Computed values

scalar-relativistic ωB97M-V gives the P–Ir pair (neutral atoms, isolated) (lowest electronic state found, relative to the separate atoms) (remark: not checked against measurements; lacks spin-orbit coupling, which matters here) a pair potential V(r) at r = 1.5 Å of 5.421 eV, a pair potential V(r) at r = 1.6 Å of 0.754 eV, a pair potential V(r) at r = 1.8 Å of -3.386 eV and a pair potential V(r) at r = 2 Å of -3.928 eV.